DFT results

Q: What does PBE0-D3(BJ) give for gaseous InH3(OH2)?
A: The minimum In-H distance from the central atom to a ligand is 1.726 angstrom, the longest In-H bond length, centre to ligand is 1.737 angstrom, the In-O internuclear separation (center-ligand) is 2.441 angstrom, the intrinsic atomic orbital charge on the central In is 0.48 e and the q(In) of the central atom from Bader analysis is 1.15 e.